Calculated properties

r2SCAN run on amorphous oxide of In and Ga in the atomic ratio 1:1, O atom (bonded to 4 In; 3.39 Å from the defect) at an O vacancy (charge +2; the missing O was bonded to 2 In and 1 Ga; nearest metals In at 2.1 Å, Ga at 2.5 Å, In at 2.6 Å, In at 3.2 Å and In at 3.3 Å) (remark: such values missed their lab check; a learned potential made the glass; includes a lasting rearrangement of the glass) finished: ¹⁷O quadrupole coupling constant (C_Q) = 2.28 MHz, quadrupolar asymmetry parameter η_Q = 0.37
HSE06 on r²SCAN geometries run on amorphous oxide of In and Ga in the atomic ratio 2:1, O atom (bonded to 2 In and 1 Ga at 1.88 to 2.16 Å), quenched structure 1, no defects (remark: such values missed their lab check; a learned potential made the glass) finished: ¹⁷O quadrupole coupling constant (C_Q) = 5.53 MHz
LAK on r²SCAN geometries run on amorphous oxide of Ga and Zn in the atomic ratio 2:1, O atom (bonded to 2 Ga and 2 Zn; 3.00 Å from the defect) at an O vacancy (charge 0; the missing O was bonded to 2 Ga and 1 Zn; nearest metals Ga at 1.5 Å, Ga at 1.7 Å, Zn at 2.2 Å, Ga at 3.2 Å and Ga at 3.3 Å) (remark: such values missed their lab check; a learned potential made the glass) finished: ¹⁷O quadrupole coupling constant (C_Q) = -3.16 MHz
r2SCAN run on amorphous InGaZnO4 (a-InGaZnO4), O atom (bonded to 1 In and 2 Ga; 2.49 Å from the defect) at interstitial H (charge -1; as H on metal; nearest metals Ga at 1.9 Å, In at 1.9 Å, Ga at 3.2 Å, Ga at 3.2 Å and Ga at 3.4 Å) (remark: such values missed their lab check; a learned potential made the glass; usually not the lowest form at this charge; includes a lasting rearrangement of the glass) finished: ¹⁷O quadrupole coupling constant (C_Q) = 4.62 MHz, quadrupolar asymmetry parameter η_Q = 0.88
r2SCAN run on amorphous In-Ga-Zn oxide (In:Ga:Zn = 4:2:3), O atom (bonded to 2 In and 1 Ga; 2.92 Å from the defect) at interstitial H (charge +1; as a hydroxyl; nearest metals Zn at 2.3 Å, Zn at 2.4 Å, Zn at 2.4 Å, In at 2.5 Å and Ga at 3.0 Å) (remark: such values missed their lab check; a learned potential made the glass) finished: ¹⁷O quadrupole coupling constant (C_Q) = 5.05 MHz, quadrupolar asymmetry parameter η_Q = 0.03
LAK on r²SCAN geometries run on amorphous oxide of In and Ga in the atomic ratio 1:2, O atom (bonded to 2 In and 1 Ga; to 2 In and 2 Ga without the defect; 3.84 Å from the defect) at an O vacancy holding two H (charge +2; as one H on metal and a hydroxyl; the missing O was bonded to 1 In and 2 Ga; nearest metals Ga at 1.8 Å, In at 2.1 Å, Ga at 2.2 Å, In at 3.3 Å and Ga at 3.6 Å) (remark: such values missed their lab check; a learned potential made the glass; the structure isn't a minimum in HSE06) finished: ¹⁷O quadrupole coupling constant (C_Q) = 5.97 MHz
r2SCAN run on amorphous Ga2O3 (a-Ga2O3), O atom (bonded to 3 Ga; to 4 Ga without the defect; 2.79 Å from the defect) at interstitial H (charge +1; as a hydroxyl; nearest metals Ga at 2.5 Å, Ga at 2.7 Å, Ga at 2.8 Å, Ga at 2.8 Å and Ga at 2.8 Å) (remark: such values missed their lab check; a learned potential made the glass; the sign means little, as η is near 1) finished: ¹⁷O quadrupole coupling constant (C_Q) = 4.07 MHz, quadrupolar asymmetry parameter η_Q = 0.98
LAK on r²SCAN geometries run on amorphous oxide of In and Zn in the atomic ratio 1:1, O atom (bonded to 4 In at 2.15 to 2.27 Å), quenched structure 1, no defects (remark: such values missed their lab check; a learned potential made the glass) finished: ¹⁷O quadrupole coupling constant (C_Q) = -1.32 MHz